Calculated properties

According to r2SCAN+rVV10, an isolated H adatom on Ir(110) (remark: not checked against measurements; the program warned about an electronic state; the slab's magnetism may be an artefact) has an E<sub>ads</sub> (vs. isolated atom, negative = bound) of -2.931 eV. At the r2SCAN+rVV10 level, an isolated Au adatom on Ta(100) (remark: this method missed its lab check on metal adatoms) shows an E<sub>ads</sub> (vs. isolated atom, negative = bound) of -4.775 eV. At the DFT (PBEsol) level, an isolated Zr adatom on Ti(0001) (remark: the same calculation in r2SCAN+rVV10 missed its lab check on metal adatoms; the program warned about an electronic state) shows an E<sub>ads</sub> (vs. isolated atom, negative = bound) of -6.108 eV. According to DFT (PBEsol), an isolated Mg adatom on the bare InP(110) surface (remark: the same calculation in r2SCAN+rVV10 missed its lab check on metal adatoms; the adatom is metastable, as it's lower once it enters or rearranges the surface) has an E<sub>ads</sub> (vs. isolated atom, negative = bound) of -1.682 eV. At the RPBE level, one Pd atom adsorbed on the (0001) face of Ru whose fcc hollows are saturated with H (remark: the same calculation in r2SCAN+rVV10 missed its lab check on metal adatoms) shows an E<sub>ads</sub> (vs. isolated atom, negative = bound) of -2.359 eV. At the r2SCAN+rVV10 level, a single Mo adatom on Cu(111) with Mn in a quarter of its top layer (remark: this method missed its lab check on metal adatoms; functionals disagree on its spin; the added element's arrangement is assumed) shows an E<sub>ads</sub> (vs. isolated atom, negative = bound) of -2.770 eV. According to DFT (PBEsol), an isolated Pt adatom on graphene under 3% biaxial tensile strain (remark: the same calculation in r2SCAN+rVV10 missed its lab check on metal adatoms) has an E<sub>ads</sub> (vs. isolated atom, negative = bound) of -2.352 eV. At the DFT (PBEsol) level, an isolated Ag adatom on Nb(110) (remark: the same calculation in r2SCAN+rVV10 missed its lab check on metal adatoms) shows an E<sub>ads</sub> (vs. isolated atom, negative = bound) of -3.112 eV. According to r2SCAN+rVV10, an isolated Y adatom on Al(100) (remark: this method missed its lab check on metal adatoms) has an E<sub>ads</sub> (vs. isolated atom, negative = bound) of -3.943 eV. At the RPBE level, an isolated Cr adatom on W(100) (remark: the same calculation in r2SCAN+rVV10 missed its lab check on metal adatoms; functionals disagree on its spin) shows an E<sub>ads</sub> (vs. isolated atom, negative = bound) of -3.252 eV.